crystal; symmetry; system; functional; remark; substitution energy [eV]
Sn2Fe3Ge; P6/mmm, #191; In_{Ge} defect, sublattice concentration 1/6; SCAN+rVV10; "not the ground state; doubtful: it includes the strain energy of another functional's geometry"; 0.04
NiAs-type CoSb; P63/mmc; Sn substituting for Sb, 1 in 16; PET-MAD-S 1.6 (machine-learned potential); -; 0.30